Calculated properties

crystal; system; theory; remark; transition-state energy relative to that on the clean surface, both referenced to the gas phase [eV]
the reaction RuCl2(CO)3* → RuCl2(CO)2* + CO* on Ru(0001) precovered with 3.9 Cl per nm²; 1.02 nm² cell; RPBE//rev-vdW-DF2; "the saddle has no imaginary mode on a rigid slab; the layer rearranges into a higher form than its reference, and a lower one may exist"; 1.20
the reaction CH3CH2I* → C2H5* + I* on Mo(110) precovered with 2.9 (CH3)3CN per nm²; 1.75 nm² cell; r2SCAN+rVV10//rev-vdW-DF2; "the same calculation in rev-vdW-DF2 missed its lab check on clean surfaces' barriers; the clean surface's cell may differ in width"; 0.45
reaction Ir(CH2CHCHCH2)(Cp)* + O* → Ir(cyclo[CCHCHCHCH])(CH2CHCHCH2)* + OH* on Ir(211) precovered with 7.7 O per nm²; A = 1.82 nm²; RPBE//rev-vdW-DF2; the clean surface's cell may differ in width; 3.88
the reaction HCOOH* → CHOH* + O* on Rh(111) precovered with 1.3 hfac per nm²; 1.57 nm² cell, hfac: hexafluoroacetylacetonate; optB88-vdW//rev-vdW-DF2; "the same calculation in rev-vdW-DF2 missed its lab check on clean surfaces' barriers; the barrier may be too high, as the path starts above the reactants' lowest state; the clean surface's value is doubtful; the clean surface's cell may differ in width"; -0.17